First-principles data

gas-phase dissociative ionization e⁻ + RhCp → Rh⁺ + Cp + 2 e⁻
functional: CCSD(T)//ωB97X-D3(BJ)
remark: not checked against measurements; a large triples correction; an atom's spin-orbit lowering may be too small
0 K thermochemical threshold energy: 10.75 eV

amorphous SiO2 after drying, with 1.4 free OH/nm² and exposed, strained Si centers, C atom (bonded to 2 C and S) of intact adsorbed PhSH, coverage 0.69 per nm²
functional: PBEsol ΔSCF on r²SCAN+rVV10 geometries
remark: not checked against measurements; one small patch, and a learned potential made the glass; the surface is metastable, as it has a lower form
core-level C 1s binding-energy shift (relative to C bonded to 2 C and S in gaseous PhSH): 0.52 eV

a-InGaZnO (In:Ga:Zn = 2:1:1), O atom (neighbours In at 2.05 Å (which has 5 O), In at 2.15 Å (5 O), Zn at 2.20 Å (4 O), In at 2.23 Å (6 O); 2.61 Å from the defect) at interstitial H (charge -1; as H on metal; nearest metals Zn at 1.7 Å, In at 1.9 Å, In at 2.6 Å, Zn at 2.7 Å and In at 3.0 Å)
functional: r²SCAN ΔSCF
remark: not checked against measurements; a learned potential made the glass; usually not the lowest form at this charge; without the cell's charged background, about 0.2 eV higher per unit of positive charge
O 1s XPS binding energy shift vs. the mean over O atoms in the defect-free film: -0.47 eV

aluminum–ligand bond scission Al(CH3CH(CH2)CH3)(CH2CHCH2)* → Al(CH2CHCH2)* + CH3CH(CH2)CH3* on Al/Ir-terminated IrAl(110)
functional: rev-vdW-DF2
remark: this method puts whole depositions too far uphill
ΔEr (each adsorbed species calculated separately): 0.35 eV